Simulation summary

| Compound | Case | Method | Remark | NQCC C_Q for ¹⁷O [MHz] |
|---|---|---|---|---|
| reduced-density amorphous InGaZnO₄ (ρ = 5.24 g cm⁻³) | O atom (bonded to 2 Ga and 1 Zn; 3.86 Å from the defect) at an O vacancy holding one H (charge +1; as H on metal; the missing O was bonded to 1 In, 1 Ga and 1 Zn; nearest metals Zn at 1.9 Å, In at 2.2 Å, Zn at 2.7 Å, Ga at 2.9 Å and In at 3.2 Å) | LAK on r²SCAN geometries | such values missed their lab check; a learned potential made the glass | 4.47 |